Calculated properties

substitutional Zr on Al sites at the (112)[1-10] symmetric tilt grain boundary of θ-phase CuAl2, Al-site substitution at the loosest site, GB area per solute 0.83 nm² by r2SCAN meta-GGA (remark: not checked against measurements) => segregation energy from a substitutional site in bulk CuAl2 (negative if bound) -0.01 eV